Simulation summary

formula  symmetry  case  functional  remark  isotropic hyperfine interaction with the ²⁹Si nucleus [MHz]  axial component b of the ²⁹Si hyperfine tensor (A∥ = a + 2b) [MHz]
diamond cubic Si  Fd-3m, no. 227  Yᵢ defect, charge 0, spin 3/2, about Td symmetry, nucleus: Si with 4 Si at 2.30 to 2.50 Å and 1 Y at 2.57 Å, 2.57 Å from the atom with the most spin, mean of 4 alike  HSE06  the ground state is unsure; probably depends on the cell's size; the isotropic part lacks core polarization  -25.5  -1.14
β-Si₃N₄  P6₃/m, no. 176  Siᵢ defect, charge +1, spin 1/2, about S6 symmetry, nucleus: Si with 6 N at 2.51 to 2.53 Å and 6 Si at 2.84 to 2.85 Å, part of the defect and with the most spin  r2SCAN on HSE06 geometries  the isotropic part lacks core polarization  98.8  -97.5
4H-SiC  -  Nᵢ defect, 4H polytype, charge 0, spin 1/2, about Cs symmetry, nucleus: Si with 4 C at 1.87 to 1.89 Å, 3.09 Å from the atom with the most spin  r2SCAN on HSE06 geometries  the isotropic part lacks core polarization  -8.54  -0.72
α-quartz SiO2  P3221  F on O's site next to F on O's site, charge -1, spin 1/2, about C1 symmetry, nucleus: Si with 1 F at 1.65 Å, 2 O at 1.70 Å and 1 Si at 2.35 Å, part of the defect and with the most spin  DD-PBE0 on HSE06 geometries  this charge is never the stable one; the isotropic part lacks core polarization  -602  -43.1
HfSiO₄  I4₁/amd, no. 141  N_{O} defect, charge +3, spin 1, about C1 symmetry, nucleus: Si with 4 O at 1.58 to 1.77 Å, 2.4 Å from the atom with the most spin  r2SCAN on HSE06 geometries  this charge is never the stable one; a lower, rearranged state exists; the isotropic part lacks core polarization  -22.4  -2.34